Within r2SCAN+rVV10, tetragonal Al4 Sb2 Sn1 Te1 (211) (space group #121) is found to have a surface energy of 0.78 J/m2.
Within r2SCAN+rVV10, perovskite SrBiO3 (11-3) is found to have a surface energy of 0.88 J/m2.